With r2SCAN, we obtain for Sn3Rh7 [#12] a density ρ of 11.55 g/cm^3, an E_compound − E_competing phases of 29 meV per atom, a cohesive energy per atom of 5.06 eV atom⁻¹ and a N(EF) of 0.57 per eV per atom.